Calculated properties

Task: estimate the r2SCAN+rVV10 result for SiH2Cl2 adsorbed on hydroxylated bixbyite In2O3(111), with 3.4 bridging OH per nm² (coverage 0.56 per nm², intact) (remark: a bond of the surface opens).
Answer: shortest bond from adsorbate Cl to surface In 2.55 Å, shortest bond from adsorbate Si to surface O 1.64 Å, shortest hydrogen bond (O-H···Cl, from the surface's H to the acceptor) 2.05 Å, largest change in Si-Cl bond length on adsorption 0.367 Å and largest change in Si-H bond length on adsorption -0.007 Å